DFT results

r²SCAN+U run on Y2MnCrO6 (space group P21/c, No. 14) finished: ΔHf = -3.11 eV per atom